According to transition-state theory on RPBE-D3(0) on r2SCAN+rVV10 geometries, single Si atom on free-standing 1L h-BN with a single B vacancy rimmed by 3 substitutional O atoms (remark: not checked against measurements; bonds of the sheet break open; the atom probably desorbs more easily than it passes; rough, by a factor of ten or more; no tunnelling) has a log_10[k(25 °C)/s⁻¹] for crossing the sheet-penetration barrier from the site where it lands of -24.8 and a log_10[k(400 °C)/s⁻¹] for crossing the sheet-penetration barrier from the site where it lands of -4.0.